| compound | space group | case | method | hole momentum relaxation time [fs] | magnitude of the Seebeck coefficient at a hole concentration of 10¹⁸ cm⁻³ in that model [uV/K] | percentage of hole resistivity due to acoustic phonon scattering (rounded to the nearest 5%) [%] | hole DOS effective mass from the HSE06 band structure [m₀] | ambipolar mobility [cm²/(V s)] |
|---|---|---|---|---|---|---|---|---|
| trigonal Ba2Sn4Te5S | P-3m1 | carriers: both | PBEsol, with HSE06's band energies | 28 | 310 | 0.00 | 0.23 | 250 |